DFT results

r2SCAN on r2SCAN+rVV10 geometries run on Rh(111) (clean surface), intact adsorbed Pt(MeCp)Me3, coverage = 1.01/nm2 (remark: partly dissociated, with a bond stretched by over 18%) finished: work function with the adsorbate = 4.22 eV
r2SCAN on r2SCAN+rVV10 geometries run on Ru(0001) slab with H adatoms in threefold fcc sites at full monolayer coverage, intact adsorbed SiH2, coverage = 0.99/nm2 (remark: a bond of the surface opens) finished: work function with the adsorbate = 4.83 eV